Calculated properties

scalar-relativistic r2SCAN gives the isolated neutral Mo–Ag diatomic system (screened-to-unscreened ratio of the internuclear potential, for the lowest state found) (remark: not checked against measurements) a screening function at an interatomic distance of 2.2 Å of -1.37e-05 and a screening function at an interatomic distance of 2.4 Å of -8.28e-05. scalar-relativistic r2SCAN predicts that the isolated neutral Co–Nb diatomic system (screened-to-unscreened ratio of the internuclear potential, for the lowest state found) (remark: not checked against measurements) has a screening function at an interatomic distance of 0.6 Å of 0.0370, a screening function at an interatomic distance of 0.7 Å of 0.0233 and a screening function at an interatomic distance of 0.8 Å of 0.0147. scalar-relativistic r2SCAN gives an isolated pair of neutral Ca and Lu atoms (lowest electronic state found, the interaction energy over the bare nuclei's repulsion) (remark: not checked against measurements) a screening function at an interatomic distance of 0.3 Å of 0.120, a screening function at an interatomic distance of 0.35 Å of 0.0928, a screening function at an interatomic distance of 0.4 Å of 0.0729, a screening function at an interatomic distance of 0.45 Å of 0.0571, a screening function at an interatomic distance of 0.5 Å of 0.0452 and a screening function at an interatomic distance of 0.6 Å of 0.0295. scalar-relativistic r2SCAN gives the isolated neutral S–Fe diatomic system (screened-to-unscreened ratio of the internuclear potential, for the lowest state found) (remark: not checked against measurements) a screening function at an interatomic distance of 0.2 Å of 0.266, a screening function at an interatomic distance of 0.25 Å of 0.210, a screening function at an interatomic distance of 0.3 Å of 0.165, a screening function at an interatomic distance of 0.35 Å of 0.131, a screening function at an interatomic distance of 0.4 Å of 0.104 and a screening function at an interatomic distance of 0.45 Å of 0.0840. scalar-relativistic r2SCAN predicts that the isolated neutral H–In diatomic system (screened-to-unscreened ratio of the internuclear potential, for the lowest state found) (remark: not checked against measurements) has a screening function at an interatomic distance of 0.05 Å of 0.651, a screening function at an interatomic distance of 0.07 Å of 0.569, a screening function at an interatomic distance of 0.1 Å of 0.472, a screening function at an interatomic distance of 0.125 Å of 0.408, a screening function at an interatomic distance of 0.15 Å of 0.356 and a screening function at an interatomic distance of 0.2 Å of 0.282. scalar-relativistic r2SCAN gives the isolated neutral Na–Ta diatomic system (screened-to-unscreened ratio of the internuclear potential, for the lowest state found) (remark: not checked against measurements) a screening function at an interatomic distance of 0.25 Å of 0.166, a screening function at an interatomic distance of 0.3 Å of 0.127, a screening function at an interatomic distance of 0.35 Å of 0.0983, a screening function at an interatomic distance of 0.4 Å of 0.0776, a screening function at an interatomic distance of 0.45 Å of 0.0623 and a screening function at an interatomic distance of 0.5 Å of 0.0503. scalar-relativistic r2SCAN predicts that the isolated neutral Ti–Bi diatomic system (screened-to-unscreened ratio of the internuclear potential, for the lowest state found) (remark: not checked against measurements; r2SCAN's free Ti atom has a configuration that isn't the lowest in CCSD(T); lacks spin-orbit coupling, which matters here) has a screening function at an interatomic distance of 1.8 Å of 0.000478, a screening function at an interatomic distance of 2 Å of 0.000145, a screening function at an interatomic distance of 2.2 Å of -4.23e-05 and a screening function at an interatomic distance of 2.4 Å of -0.000137. scalar-relativistic r2SCAN gives the isolated neutral Be–Y diatomic system (screened-to-unscreened ratio of the internuclear potential, for the lowest state found) (remark: not checked against measurements) a screening function at an interatomic distance of 0.35 Å of 0.153, a screening function at an interatomic distance of 0.4 Å of 0.125, a screening function at an interatomic distance of 0.45 Å of 0.102, a screening function at an interatomic distance of 0.5 Å of 0.0846, a screening function at an interatomic distance of 0.6 Å of 0.0599 and a screening function at an interatomic distance of 0.7 Å of 0.0441. scalar-relativistic r2SCAN predicts that an isolated pair of neutral N and As atoms (lowest electronic state found, the interaction energy over the bare nuclei's repulsion) (remark: not checked against measurements) has a screening function at an interatomic distance of 1.5 Å of -0.00196. scalar-relativistic r2SCAN gives the isolated neutral F–Br diatomic system (screened-to-unscreened ratio of the internuclear potential, for the lowest state found) (remark: not checked against measurements) a screening function at an interatomic distance of 0.15 Å of 0.346, a screening function at an interatomic distance of 0.2 Å of 0.267, a screening function at an interatomic distance of 0.25 Å of 0.214, a screening function at an interatomic distance of 0.3 Å of 0.169, a screening function at an interatomic distance of 0.35 Å of 0.134 and a screening function at an interatomic distance of 0.4 Å of 0.107. scalar-relativistic r2SCAN predicts that the isolated neutral Ag–Pb diatomic system (screened-to-unscreened ratio of the internuclear potential, for the lowest state found) (remark: not checked against measurements) has a screening function at an interatomic distance of 0.4 Å of 0.0612, a screening function at an interatomic distance of 0.45 Å of 0.0482, a screening function at an interatomic distance of 0.5 Å of 0.0387, a screening function at an interatomic distance of 0.6 Å of 0.0261, a screening function at an interatomic distance of 0.7 Å of 0.0176 and a screening function at an interatomic distance of 0.8 Å of 0.0120. scalar-relativistic r2SCAN predicts that the isolated neutral Xe–Au diatomic system (screened-to-unscreened ratio of the internuclear potential, for the lowest state found) (remark: not checked against measurements) has a screening function at an interatomic distance of 0.9 Å of 0.00826, a screening function at an interatomic distance of 1 Å of 0.00581, a screening function at an interatomic distance of 1.1 Å of 0.00408, a screening function at an interatomic distance of 1.2 Å of 0.00286, a screening function at an interatomic distance of 1.3 Å of 0.00201 and a screening function at an interatomic distance of 1.4 Å of 0.00142. scalar-relativistic r2SCAN predicts that the isolated neutral Cd–Hf diatomic system (screened-to-unscreened ratio of the internuclear potential, for the lowest state found) (remark: not checked against measurements) has a screening function at an interatomic distance of 0.9 Å of 0.00733 and a screening function at an interatomic distance of 1 Å of 0.00504. scalar-relativistic r2SCAN predicts that an isolated pair of neutral Sr and Tl atoms (lowest electronic state found, the interaction energy over the bare nuclei's repulsion) (remark: not checked against measurements) has a screening function at an interatomic distance of 0.8 Å of 0.0127, a screening function at an interatomic distance of 0.9 Å of 0.00881 and a screening function at an interatomic distance of 1 Å of 0.00620. scalar-relativistic r2SCAN gives an isolated pair of neutral H and La atoms (lowest electronic state found, the interaction energy over the bare nuclei's repulsion) (remark: not checked against measurements) a screening function at an interatomic distance of 0.05 Å of 0.643, a screening function at an interatomic distance of 0.07 Å of 0.561, a screening function at an interatomic distance of 0.1 Å of 0.465, a screening function at an interatomic distance of 0.125 Å of 0.404, a screening function at an interatomic distance of 0.15 Å of 0.356 and a screening function at an interatomic distance of 0.2 Å of 0.284. scalar-relativistic r2SCAN predicts that the isolated neutral C–P diatomic system (screened-to-unscreened ratio of the internuclear potential, for the lowest state found) (remark: not checked against measurements) has a screening function at an interatomic distance of 1.3 Å of -0.00271 and a screening function at an interatomic distance of 1.4 Å of -0.00499.